Calculated properties

Task: estimate the PET-OMat-S (machine-learned potential) result for the aluminum indium nitride AlInN2 (R-3m, no. 166) (+2.25% uniaxial strain along [0001]).
Answer: volume 10.9 Å³/atom